With HSE06, we obtain for Cu2GeSe3 (Cmc21, No. 36) (-1.5% equibiaxial strain in (010)) a longest distance from Cu to its first shell of neighbours of 2.434 Å and a strain normal to the (010) plane of 1.225 %. Calculations on Y2ZnIn (Fm-3m) with LDA yield a density of states within about 0.2 eV of the Fermi level of 0.752 states/eV per atom and a mean Fermi velocity of 3.081 10⁵ m/s. With M06-2X, we obtain for Au3NO3Se (R3c, No. 161) a calculated band gap of 4.34 eV. With r2SCAN, we obtain for Cu2HgGeTe4 (Ama2, No. 40) a density of 6.525 g/cm³, a mean distance to the nearest neighbour of 2.593 Å, a lattice constant a of 8.763 Å, a lattice constant b of 8.666 Å and a lattice constant c of 12.21 Å. As measured, Cu2HgGeTe4 (tetragonal, I-42m) has a density of 6.743 g/cm³ (calculated from X-ray cell). Calculations on Ag2MoBr6 (R-3, No. 148) (uniaxially strained by +1% along [11-20], zero transverse strain) with r2SCAN+rVV10 yield a mean distance to the nearest neighbour of 2.625 Å, a shortest distance from Ag to its first shell of neighbours of 2.814 Å and a longest distance from Ag to its first shell of neighbours of 2.871 Å. With HSE12+SOC, we obtain for Ti4Ir2Si3Ge (Immm, No. 71) (remark: doubtful: it includes the strain energy of another functional's geometry) an energy relative to the Amm2 order of -1.793 meV/atom. Calculations on YGeTaO6 (P312, No. 149) (-1% equibiaxial strain in (0001)) with HSE06+BSE yield a binding energy of the lowest direct exciton of 0.675 eV, an energy of the lowest bright exciton of 4.761 eV, an onset of strong absorption (10 per μm) of 4.669 eV, a reflectance at 589 nm of 13.31 % and a refractive index at 589 nm of 2.149. Calculations on tetragonal WO3 (P4/ncc, No. 130) (-0.75% uniaxial strain parallel to [001]) with WC yield an electron effective mass of 0.24 m_e. As measured, unstrained WO3 (P21/c) has an electron mass of 0.9 m_e (298 K, approximate value). With rMS-RPBEl, we obtain for Sc4Si5Ge3 (Cm, No. 8) (remark: doubtful: it includes the strain energy of another functional's geometry) a formation energy of -0.49 eV/atom. With HSE06, we obtain for VNiBi (P63/mmc, No. 194) (remark: not the ground state) a magnetic moment of 0.99 μB/atom. Calculations on CaAuAs (P-6m2, No. 187) (+1.2% uniaxial strain parallel to [1-100]) with r2SCAN yield a reflectance at 589 nm of 41.34 %, a refractive index at 589 nm of 3.905, an extinction coefficient at 589 nm of 1.603, a refractive index at 193 nm of 1.638 and an extinction coefficient at 193 nm of 1.443. With r2SCAN+rVV10, we obtain for Ca5Pb4Al (P4/mmm, No. 123) (under 0.5 GPa) a volume of 28.1 Å³/atom. Calculations on Bi3SbSeTe5 (R3m) (at 2 GPa) with r2SCAN+D3(BJ) yield a volume of 31.6 Å³/atom. Calculations on Ca2UCdO6 (Fm-3m, No. 225) with HSE06 yield a calculated band gap of 3.60 eV. Calculations on Cu4In4Se7S (Imm2, No. 44) (-1.2% uniaxial strain parallel to [010]) with PET-OMAD-S (machine-learned potential) yield an energy relative to the unstrained cell of 0.687 meV/atom and a uniaxial stress, positive in tension of -0.763 GPa. With PBEsol, we obtain for Cd4LaZn (Pmma) (on the lattice of Mg4LaZn) a density of states within about 0.4 eV of the Fermi level of 0.420 states/eV per atom. Calculations on W3Si4 (I4/mmm, No. 139) with PET-OMAD-S (machine-learned potential) yield a formation energy of -0.37 eV/atom. Calculations on In5Ga3Bi8 (C2/m, No. 12) with LDA (remark: doubtful: it includes the strain energy of another functional's geometry) yield a formation energy of 0.08 eV/atom. With PET-OMat-S (machine-learned potential), we obtain for TiCuFeAl (F-43m, No. 216) a formation energy of -0.30 eV/atom. With M06-SX, we obtain for Au3CuInBi (P3m1) a calculated band gap of 0.00 eV. Calculations on VRh7 (P-6m2, No. 187) with PBEsol yield a density of states within about 0.2 eV of the Fermi level of 1.149 states/eV per atom, a shear modulus (Hill average) of 130.6 GPa, a Young's modulus (Hill average) of 340.9 GPa, an elastic constant C11 of 493.4 GPa, an elastic constant C12 of 186.4 GPa and an elastic constant C13 of 180.3 GPa. Calculations on Zr3Au2 (I4/mmm, No. 139) with LDA (remark: doubtful: it includes the strain energy of another functional's geometry) yield a formation energy of -0.42 eV/atom. With r2SCAN, we obtain for Nb2Al3 (Cmcm, No. 63) a volume of 16.4 Å³/atom. Calculations on C16H16N2Se4 (P-1, No. 2) (cell parameters taken from C16H16N2S4) with rVV10 (remark: doubtful) yield a hole mass (harmonic mean over directions) of 4.665 m_e. Calculations on ZnSnO2 (Pmmn, No. 59) with r2SCAN (remark: doubtful) yield a hole mass (harmonic mean over directions) of 0.737 m_e. With MACE-MPA-0 (machine-learned potential), we obtain for Ti2MnIr2PdAl2 (P-4m2, No. 115) a formation energy of -0.80 eV/atom. With HISS, we obtain for Li10SiP2Se12 (P42mc, No. 105) (+0.5% uniaxial strain parallel to [100]) a calculated band gap of 2.88 eV. Calculations on PbSn2HgSe4 (Imma, No. 74) (Imma chemical order, 62% hetero-pairs) with PET-OMat-S (machine-learned potential) yield a bulk modulus of 48 GPa. With r2SCAN+rVV10, we obtain for C10H14O4Pt (P-1, No. 2) (-0.8% equibiaxial strain in (001)) an electron effective mass of 2.38 m_e. With PBEsol, we obtain for Pb3TaTi2O9 (P-3m1, No. 164) a volume of 12.5 Å³/atom. With SCAN+rVV10, we obtain for MgHg2S3 (Cc, No. 9) a formation energy of -0.69 eV/atom. With PBEsol, we obtain for Ge2Si (I4/mmm, No. 139) a volume of 19.1 Å³/atom.